Calculations on BiSbSeTe2 (space group R3m) ([0001] axis strained uniaxially by +2.4%) with LDA yield a cell volume per atom of 31 Å³ per atom.